Simulation summary

Task: estimate the ωB97M-V//ωB97X-D3(BJ) result for the gas-phase dissociation Zr(vinyl)4⁻ → Zr(vinyl)3⁻ (rearranged) + C2H3 (remark: not checked against measurements; a ground state's spin is unsure).
Answer: dissociation energy at 0 K 3.43 eV

Task: estimate the ωB97M-V//ωB97X-D3(BJ) result for the unimolecular decomposition of isolated Al(SH)⁻ to SH⁻ and atomic Al (remark: not checked against measurements; more diffuse functions might bind the anion more).
Answer: dissociation energy at 0 K 1.87 eV

Q: What does ωB97M-V//ωB97X-D3(BJ) give for the reaction TiCl4(CO)⁺(g) → TiCl3(CO)(g) + Cl⁺(g) (remark: not checked against measurements)?
A: The dissociation energy at 0 K is 5.64 eV.

Task: estimate the ωB97M-V//ωB97X-D3(BJ) result for the gas-phase dissociation AlCl2(OMe)⁺ → AlCl2 + OCH3⁺ (rearranged) (remark: not checked against measurements).
Answer: dissociation energy at 0 K 1.75 eV